Computed values

Within rev-vdW-DF2, Al(CH<sub>3</sub>) adsorbed on Mo(110) (A = 1.12 nm²) (remark: lies above a mixture of thinner and denser layers in rev-vdW-DF2) is found to have a φ (coverage 5.3 nm⁻²) of 4.76 eV and an average Bader charge per adsorbate at a coverage of 5.3 nm⁻² of 0.45 e.
Within r2SCAN+rVV10, an inhibitor layer of ethanethiol (bound by EtSH → C2H5S* + ½ H2) on bare ruthenium(0001) (surface cell area 1.57 nm², 0.6 molecules nm⁻²) is found to have a work function Φ of 4.53 eV.
epitaxial Ta strained to the in-plane lattice of Pd(100) (2-monolayer film) was studied in r2SCAN+rVV10 (remark: the slab's magnetism may be an artefact), where its work function Φ equals 5.12 eV, its minimum first-layer–substrate Pd distance equals 2.79 Å, its Bader charge per atom in the first layer equals 0.62 e, its abs(m<sub>s</sub>) per atom in the topmost layer, Hirshfeld partitioning equals 0.00 μ_B and its E<sub>d</sub> − E<sub>F</sub> of the surface layer equals 1.11 eV.
adsorbate-free Al(111) (cell area 0.83 nm²) was studied in rev-vdW-DF2//r2SCAN+rVV10, where its work function Φ equals 4.24 eV.
Within r2SCAN+rVV10, epitaxial Ti strained to the in-plane lattice of Rh(100) (3-monolayer film) is found to have a work function Φ of 4.24 eV, a minimum first-layer–substrate Rh distance of 2.67 Å, an abs(m<sub>s</sub>) per atom in the topmost layer, Hirshfeld partitioning of 1.18 μ_B and an E<sub>d</sub> − E<sub>F</sub> of the surface layer of 1.39 eV.
atomic N adlayer on Si-terminated C54-TiSi<sub>2</sub>(111) (A = 1.36 nm²) was studied in rev-vdW-DF2 (remark: the surface itself rearranges; lies above a mixture of thinner and denser layers in rev-vdW-DF2), where its φ (coverage 15.4 nm⁻²) equals 5.12 eV and its average Bader charge per adsorbate at a coverage of 15.4 nm⁻² equals -2.03 e.
Within r2SCAN, a freestanding 1.16-nm-thick (100)-oriented thin film of Nb (niobium) in Im-3m (7-atomic-layer-thick film) (remark: this method missed its lab check on elements' work functions) is found to have a work function of 3.49 eV.
one Y atom on free-standing monolayer 1H-NbS2 with two S vacancies, one in each face and as close as they can be (where it lands, in a periodic sheet of 46 atoms) was studied in rev-vdW-DF2, where its vacuum level on the atom's side minus Fermi level equals 5.10 eV.
CN adlayer on the Co/Si-terminated CoSi<sub>2</sub>(110) surface (A = 1.21 nm²) was studied in rev-vdW-DF2, where its φ (coverage 0.8 nm⁻²) equals 5.09 eV, its average Bader charge per adsorbate at a coverage of 0.8 nm⁻² equals -1.37 e, its φ (coverage 3.3 nm⁻²) equals 5.43 eV, its average Bader charge per adsorbate at a coverage of 3.3 nm⁻² equals -1.15 e, its φ (coverage 4.9 nm⁻²) equals 6.01 eV and its average Bader charge per adsorbate at a coverage of 4.9 nm⁻² equals -0.96 e.
Within r2SCAN+rVV10, one Mg atom on free-standing graphene with a six-atom hole (one ring) whose 6 rim atoms are replaced by N (where it lands, in a periodic sheet of 66 atoms) is found to have a vacuum level on the atom's side minus Fermi level of 3.92 eV.
Within rev-vdW-DF2, free-standing monolayer 1H-TaS2 with one S vacancy in the upper face (47 atoms per periodic cell of the layer) is found to have a work function (upper face) of 5.92 eV.
Within r2SCAN, a freestanding 1.74-nm-thick (110)-oriented thin film of Ag (silver) in Fm-3m (12-atomic-layer-thick film) (remark: this method missed its lab check on elements' work functions) is found to have a work function of 4.15 eV.
Within r2SCAN, a free-standing 0.61 nm diameter [110] nanowire of NbAs in I41md (8 atoms per repeat, as Nb4As4) (remark: this method missed its lab check on elements' work functions; partly reconstructed from the ideal cut) is found to have a work function of 4.36 eV.
Within r2SCAN, a freestanding 0.62-nm-thick (100)-oriented thin film of Au (gold) in Fm-3m (3-atomic-layer-thick film) (remark: this method missed its lab check on elements' work functions) is found to have a work function of 5.15 eV.
an adlayer of AlCl on Rh(211) (1.07 nm² cell) was studied in rev-vdW-DF2, where its φ (coverage 13.1 nm⁻²) equals 5.45 eV and its average Bader charge per adsorbate at a coverage of 13.1 nm⁻² equals 1.15 e.
Within RPBE on rescaled r2SCAN geometries, an unsupported nanowire of diameter 0.64 nm with its axis along [100], made of NiSi (nickel monosilicide) in Pnma (14 atoms per unit cell, composition Ni<sub>7</sub>Si<sub>7</sub>) (remark: this method missed its lab check on elements' work functions; partly reconstructed from the ideal cut) is found to have a work function of 4.57 eV.
A freestanding 1.05-nm-thick (100)-oriented thin film of IrAl in Pm-3m (7 atomic planes, top and bottom surfaces terminated by aluminum) was studied in RPBE on rescaled r2SCAN geometries (remark: this method missed its lab check on elements' work functions), where its work function equals 4.12 eV.
A full inhibitor layer of hexafluoroacetylacetone (enol) (bound by Hhfac → C5HO2F6* + ½ H2) on bare copper(111) (surface cell area 1.48 nm², 2.7 molecules nm⁻²) was studied in r2SCAN+rVV10, where its work function Φ equals 4.78 eV.
Within rev-vdW-DF2, an adlayer of NbCp on Si-terminated NbSi2(10-12) (A = 1.53 nm²) (remark: the surface itself rearranges; may be far too high, as forms that rebuild the surface were set aside) is found to have a φ (coverage 3.3 nm⁻²) of 3.87 eV, an average Bader charge per adsorbate at a coverage of 3.3 nm⁻² of 0.50 e, a φ (coverage 3.9 nm⁻²) of 3.72 eV and an average Bader charge per adsorbate at a coverage of 3.9 nm⁻² of 0.45 e.
A freestanding 0.63-nm-thick (110)-oriented thin film of RhAl (rhodium aluminide) in Pm-3m (3-atomic-layer-thick film) was studied in RPBE on rescaled r2SCAN geometries (remark: this method missed its lab check on elements' work functions), where its work function equals 4.62 eV.
epitaxial Ta strained to the in-plane lattice of Mg(0001) (3-monolayer film) was studied in r2SCAN+rVV10, where its work function Φ equals 4.44 eV, its minimum first-layer–substrate Mg distance equals 3.05 Å, its abs(m<sub>s</sub>) per atom in the topmost layer, Hirshfeld partitioning equals 0.76 μ_B and its E<sub>d</sub> − E<sub>F</sub> of the surface layer equals 1.19 eV.
Within rev-vdW-DF2, Si/Ti-terminated Ti<sub>5</sub>Si<sub>3</sub>(0001) with an adlayer of Ti atoms (A = 1.44 nm²) (remark: lies above a mixture of thinner and denser layers in rev-vdW-DF2; the program warned about an electronic state) is found to have a φ (coverage 12.5 nm⁻²) of 3.84 eV.
an adlayer of atomic Ru on Al-terminated RuAl(100) (1.07 nm² cell) was studied in rev-vdW-DF2 (remark: lies above a mixture of thinner and denser layers in rev-vdW-DF2), where its φ (coverage 9.3 nm⁻²) equals 4.42 eV, its average Bader charge per adsorbate at a coverage of 9.3 nm⁻² equals -0.76 e, its φ (coverage 14.9 nm⁻²) equals 5.07 eV, its average Bader charge per adsorbate at a coverage of 14.9 nm⁻² equals -0.66 e, its φ (coverage 18.6 nm⁻²) equals 5.06 eV and its average Bader charge per adsorbate at a coverage of 18.6 nm⁻² equals -0.49 e.
pseudomorphic Fe on Mo(100) (3 monolayers) was studied in r2SCAN+rVV10 (remark: the slab's magnetism may be an artefact), where its work function Φ equals 4.04 eV, its minimum first-layer–substrate Mo distance equals 2.65 Å, its Bader charge per atom in the first layer equals -0.05 e, its abs(m<sub>s</sub>) per atom in the topmost layer, Hirshfeld partitioning equals 3.24 μ_B and its E<sub>d</sub> − E<sub>F</sub> of the surface layer equals -1.32 eV.
A free-standing 0.68 nm thick (100) film of Mo3Al in Pm-3n (5 atomic layers, both faces Al/Mo-terminated) was studied in r2SCAN (remark: this method missed its lab check on elements' work functions; magnetic here, unlike the bulk, perhaps spuriously), where its work function equals 4.65 eV.
Within rev-vdW-DF2, an adlayer of TiCp on Si-terminated TiSi(210) (axes b < c < a) (A = 1.95 nm²) is found to have a φ (coverage 2.1 nm⁻²) of 3.54 eV, an average Bader charge per adsorbate at a coverage of 2.1 nm⁻² of 0.38 e, a φ (coverage 2.6 nm⁻²) of 3.54 eV, an average Bader charge per adsorbate at a coverage of 2.6 nm⁻² of 0.41 e, a φ (coverage 3.1 nm⁻²) of 3.56 eV and an average Bader charge per adsorbate at a coverage of 3.1 nm⁻² of 0.43 e.
atomic nitrogen adsorbed as a layer on Si-terminated TaSi<sub>2</sub>(10-12) (A = 1.53 nm²) was studied in rev-vdW-DF2 (remark: the surface itself rearranges; may be far too high, as forms that rebuild the surface were set aside), where its φ (coverage 16.4 nm⁻²) equals 5.44 eV and its average Bader charge per adsorbate at a coverage of 16.4 nm⁻² equals -1.96 e.
Within rev-vdW-DF2, CH<sub>3</sub>O adlayer on Si-terminated Mo<sub>3</sub>Si(110) (A = 1.35 nm²) is found to have a φ (coverage 7.4 nm⁻²) of 3.60 eV, an average Bader charge per adsorbate at a coverage of 7.4 nm⁻² of -0.81 e, a φ (coverage 8.9 nm⁻²) of 3.05 eV, an average Bader charge per adsorbate at a coverage of 8.9 nm⁻² of -0.81 e, a φ (coverage 9.6 nm⁻²) of 3.05 eV and an average Bader charge per adsorbate at a coverage of 9.6 nm⁻² of -0.78 e.
Within r2SCAN+rVV10, epitaxial Ir strained to the in-plane lattice of Rh(100) (2-monolayer film) is found to have a work function Φ of 5.76 eV, a minimum first-layer–substrate Rh distance of 2.70 Å, a Bader charge per atom in the first layer of 0.03 e, an abs(m<sub>s</sub>) per atom in the topmost layer, Hirshfeld partitioning of 0.00 μ_B and an E<sub>d</sub> − E<sub>F</sub> of the surface layer of -2.24 eV.
pseudomorphic Zr on Mg(0001) (2 monolayers) was studied in r2SCAN+rVV10, where its work function Φ equals 4.09 eV, its minimum first-layer–substrate Mg distance equals 3.22 Å, its abs(m<sub>s</sub>) per atom in the topmost layer, Hirshfeld partitioning equals 0.98 μ_B and its E<sub>d</sub> − E<sub>F</sub> of the surface layer equals 1.37 eV.
Within rev-vdW-DF2, an adlayer of CH3 on Ru/Si-terminated CsCl-type RuSi(110) (0.97 nm² cell) is found to have a φ (coverage 7.2 nm⁻²) of 4.73 eV, an average Bader charge per adsorbate at a coverage of 7.2 nm⁻² of -0.34 e, a φ (coverage 8.2 nm⁻²) of 4.51 eV, an average Bader charge per adsorbate at a coverage of 8.2 nm⁻² of -0.44 e, a φ (coverage 9.3 nm⁻²) of 4.19 eV and an average Bader charge per adsorbate at a coverage of 9.3 nm⁻² of -0.56 e.
Within rev-vdW-DF2, CHC adsorbed on Co(0001) (A = 0.85 nm²) (remark: the surface itself rearranges) is found to have a φ (coverage 9.4 nm⁻²) of 3.94 eV and an average Bader charge per adsorbate at a coverage of 9.4 nm⁻² of -0.61 e.